Rh2BaF12 [No. 2], two-dimensional structure, 2 layers by HSE06+D3(BJ) → calculated band gap 2.00 eV
Sc3As2S [No. 164] by HSE06 → calculated band gap 0.00 eV
Ni3RhAl8 [Pm-3m] by HSE06 → calculated band gap 0.00 eV
AgBrCl [No. 8], two-dimensional structure, 2 layers by HSE06+D3(BJ) → calculated band gap 0.00 eV
ordered Mg1.5Zn1.5La [No. 160] by SG4 → calculated band gap 0.00 eV
(0 0 1) NbBa2N3 surface [No. 15], 19.7 Å film by PBEsol → calculated band gap 1.76 eV
Co3Fe2Si3 [No. 38] by HSE06 → calculated band gap 0.00 eV
(1 0 1) Cu5AgPt4 surface [No. 123], 8.1 Å film by HISS → calculated band gap 0.00 eV